First-principles data

LiSiBS4 [I-4] by hybrid DFT (HSE06) -> calculated E_g 4.0 eV
Zr2TlC [R-3m] by DFT (r2SCAN) -> calculated E_g 0.0 eV
Cs2TlGaTe4 [C2] by hybrid DFT (HSE06) -> calculated E_g 1.7 eV
InGaF6 [Pn-3] by DD-r2SCANH with spin-orbit coupling -> calculated E_g 10.7 eV
BeAl2Se4 [I-4] by DD-r2SCANH with spin-orbit coupling -> calculated E_g 3.7 eV
LiCu2Bi9 [P3m1] by r2SCAN+rVV10 -> calculated E_g 0.0 eV
YAc3Be4O10 [P1] by hybrid DFT (HSE06) -> calculated E_g 5.9 eV
Lu2SeS2 [Immm] by hybrid DFT (HSE06) -> calculated E_g 2.6 eV
RbScTiV2O8 [Cm] by r2SCAN+U -> calculated E_g 1.2 eV
BaCaMgTe3 [R3m] by evGW0 -> calculated E_g 2.9 eV
La3CuAs2Te2 [Fdd2] by hybrid DFT (HSE06) -> calculated E_g 0.9 eV
Pr2MgNiO6 [R-3] by DFT (r2SCAN) (remark: 4f levels left out) -> calculated E_g 1.7 eV